DFT results

Q: What does DD-r2SCAN give for Ga on Si's site next to a vacancy of Si in 4H-SiC (space group P63mc) (on the hexagonal site of Si and the hexagonal site of Si, net spin 2 μB at charge -1 and 3 μB at charge -2) (remark: the same atoms are lower as another defect; the spin is unsure; may be a broken-symmetry spin state; the pair isn't bound at some charges; such values missed their lab check)?
A: The full width at half maximum of the emission band at 0 K for electron capture at charge -1 is 0.32 eV and the emission linewidth at 0 K for hole capture by the -2 charge state is 0.32 eV.

Q: What does HSE06 give for tantalum incorporated on the aluminum sublattice (Ta_Al) in sapphire (Al₂O₃) (N↑ − N↓ equivalent to 1 μB at q = -3 and 0 μB at q = -4, higher-lying local minimum at q = -3) (remark: one charge is never the lowest (negative U); an unsure charge correction; such values missed their lab check)?
A: The emission linewidth at 0 K for hole capture by the -4 charge state is 0.64 eV.

Q: What does HISS give for a complex of nitrogen in an interstitial position and titanium incorporated on the hafnium sublattice (Nᵢ–Ti_Hf) in monoclinic HfO₂ (space group P2₁/c, No. 14) (N↑ − N↓ equivalent to 0 μB at q = +1 and 1 μB at q = 0, higher-lying local minimum at q = 0) (remark: one charge is never the lowest (negative U); the host also self-traps holes; such values missed their lab check)?
A: The emission linewidth at 0 K for hole capture by the 0 charge state is 0.56 eV.